Simulation summary

compound	symmetry	theory	DD-r2SCANH minimum direct gap minus fundamental gap [eV]
RaBaHf2O6	Fm-3m, cubic	DD-r2SCANH with spin-orbit coupling	0.00